Computed values

crystal, space group, method, remark, result
orthorhombic Ga5InSb3As3, Pmm2, GGA-PBEsol, -, lowest optical phonon at the zone centre (negative if imaginary) 37.47 cm⁻¹
tetragonal CuCd2ScTe4 (copper cadmium scandium telluride), I-42m, GGA-PBEsol, -, lowest optical phonon at the zone centre (negative if imaginary) 39.21 cm⁻¹; mean electronic relative permittivity 9.579; long-wavelength refractive index (mean over directions) 3.095
C30H36Br2N2O4, P-1, rVV10, doubtful: the cell isn't fully relaxed, lowest optical phonon at the zone centre (negative if imaginary) 30.28 cm⁻¹
MnPt2Ni4, C2/m, PET-OMat-S (machine-learned potential), -, lowest optical phonon at the zone centre (negative if imaginary) 93.39 cm⁻¹
tetragonal Mo2Ba2PO5, P4/mmm, MACE-MPA-0 (machine-learned potential), -, lowest optical phonon at the zone centre (negative if imaginary) -149.4 cm⁻¹
trigonal intermetallic Zr2Au4Mg3, P-3m1, PET-MAD-S 1.6 (machine-learned potential), -, lowest optical phonon at the zone centre (negative if imaginary) 14.20 cm⁻¹
Hf5Ti3Ta6, Pm, PET-OMat-S (machine-learned potential), -, lowest optical phonon at the zone centre (negative if imaginary) 51.35 cm⁻¹
Sn4Zn4SeSTe6, P-1, PET-MAD-S 1.6 (machine-learned potential), -, lowest optical phonon at the zone centre (negative if imaginary) -75.63 cm⁻¹